Computed values

reaction HI* → H* + I* on Mo(110) precovered with 2.3 acac per nm², 1.75 nm² cell, acac: acetylacetonate by RPBE//rev-vdW-DF2 (remark: the layer has a lower arrangement that the search missed; any barrier to entering the layer is left out; the saddle is mainly another motion than the bond's breaking) => energy of the activated complex relative to the reactant in the gas phase 0.89 eV